At the LAK on r2SCAN geometries level, an In atom (bonded to 6 O at 2.05 to 2.34 Å) in low-density amorphous InGaZnO4 (5.24 g/cm³) (defect-free, quenched sample 5) (remark: such values missed their lab check, which had only other elements; a learned potential made the glass) shows a quadrupole coupling C_Q of ¹¹⁵In of -287 MHz.
According to r2SCAN meta-GGA, wurtzite ZnO with Mg on 50% of the cation sites, with the dopants filling whole columns along c (stress-free, Zn24Mg24O48 cell, uniform polarization reversal through the layered hexagonal structure) has a spontaneous polarization (half the charge switched along c) of 80.6 μC/cm².